Calculated properties

SrCaHgP2 in Cmc2_1 by vdW-DF3-opt1 → hole eff. mass (directional harmonic avg.) 0.199 m_0
SrGeN2 in P2_1/c by PBEsol (remark: doubtful) → hole eff. mass (directional harmonic avg.) 1.773 m_0